First-principles data

Formula & Symmetry & Case & Theory & Remark & Result \\
\hline
Pt₃IrSi₄ & No. 6 & applied [001]–[010] shear of +1.5% & DFT-PBE & - & average nearest-neighbour interatomic distance 2.424 angstrom; minimum distance from Pt to its nearest neighbors 2.414 angstrom; distance from Pt to its farthest first-shell neighbor 2.981 angstrom \\
CoRu₅ & No. 164 & +3% (0001) biaxial strain, out-of-plane dimension fixed & DFT-PBE & - & average nearest-neighbour interatomic distance 2.639 angstrom; minimum distance from Co to its nearest neighbors 2.603 angstrom; distance from Co to its farthest first-shell neighbor 2.785 angstrom \\
WTa₃ZrC₅ & No. 8 & +1.5% (010) biaxial strain, out-of-plane dimension fixed & DFT-PBEsol & - & average nearest-neighbour interatomic distance 2.213 angstrom; minimum distance from C to its nearest neighbors 2.183 angstrom; distance from C to its farthest first-shell neighbor 2.333 angstrom \\
CdCl2-type nickel chloride & - & +2% (0001) biaxial strain, out-of-plane dimension fixed & r2SCAN+rVV10 & - & average nearest-neighbour interatomic distance 2.408 angstrom; minimum distance from Ni to its nearest neighbors 2.408 angstrom; distance from Ni to its farthest first-shell neighbor 2.408 angstrom \\
tungsten diselenide & - & two-dimensional (2D) nanosheet, ΔL/L_0 = +6% along the in-plane direction orthogonal to a shortest lattice vector, other dimensions clamped & DFT-PBEsol & - & average nearest-neighbour interatomic distance 2.540 angstrom; thickness d from the bottommost to the topmost atom 3.703 angstrom; minimum distance from W to its nearest neighbors 2.504 angstrom; distance from W to its farthest first-shell neighbor 2.859 angstrom \\
CrTi₂N₃ & No. 12 & applied [010]–[001] shear of +1.5% & DFT-PBEsol & - & average nearest-neighbour interatomic distance 2.052 angstrom; minimum distance from Ti to its nearest neighbors 2.047 angstrom; distance from Ti to its farthest first-shell neighbor 2.114 angstrom \\
PbSnSi₂O₈ & No. 44 & in the unit cell of SnGeSi₂O₈ & DFT-PBEsol & - & average nearest-neighbour interatomic distance 1.763 angstrom; mean distance between the lead site and the 6 closest atoms 2.034 angstrom \\
Hf₇CN₆ & No. 166 & +2% (0001) biaxial strain, out-of-plane dimension fixed & DFT-r2SCAN & - & average nearest-neighbour interatomic distance 2.285 angstrom; minimum distance from Hf to its nearest neighbors 2.280 angstrom; distance from Hf to its farthest first-shell neighbor 2.345 angstrom \\
Sn₂Cu₃Ni₃ & No. 25 & +2.4% (001) biaxial strain, out-of-plane dimension fixed & DFT (LDA) & - & average nearest-neighbour interatomic distance 2.569 angstrom; minimum distance from Ni to its nearest neighbors 2.587 angstrom; distance from Ni to its farthest first-shell neighbor 2.729 angstrom \\
Mo₃S₄Se₂ & - & two-dimensional (2D) nanosheet, ε_biax = +0.5% in plane & DFT (LDA) & - & average nearest-neighbour interatomic distance 2.406 angstrom; thickness d from the bottommost to the topmost atom 3.258 angstrom; minimum distance from Se to its nearest neighbors 2.499 angstrom; distance from Se to its farthest first-shell neighbor 2.504 angstrom \\
BaSrZrGeO6 & F-43m & on the lattice of BaSrZrSnO6 & DFT-r2SCAN & - & average nearest-neighbour interatomic distance 2.191 angstrom; mean distance between the germanium site and the 6 closest atoms 1.986 angstrom \\
TaZrF₆ & No. 225 & in the unit cell of ZrVF₆ & DFT-PBE & doubtful & average nearest-neighbour interatomic distance 2.031 angstrom \\
1T-germanium diselenide & - & in the unit cell of SnSe₂ & rVV10 & - & average nearest-neighbour interatomic distance 2.723 angstrom; mean distance between the germanium site and the 6 closest atoms 2.723 angstrom \\
AgFe & No. 166 & +1.6% (101̄0) biaxial strain, out-of-plane dimension fixed & DFT-PBE & - & average nearest-neighbour interatomic distance 2.759 angstrom; minimum distance from Fe to its nearest neighbors 2.759 angstrom; distance from Fe to its farthest first-shell neighbor 2.846 angstrom \\
Cd₄TeO₇ & No. 216 & in the unit cell of Hg₄TeO₇ & DFT (LDA) & - & average nearest-neighbour interatomic distance 2.014 angstrom; mean distance between the cadmium site and the 4 closest atoms 2.175 angstrom \\
PdIr₂ & No. 139 & uniaxial ε_[001] = -4.5%, ε_⊥ = 0 & DFT-PBE & - & average nearest-neighbour interatomic distance 2.661 angstrom; minimum distance from Ir to its nearest neighbors 2.629 angstrom; distance from Ir to its farthest first-shell neighbor 2.755 angstrom \\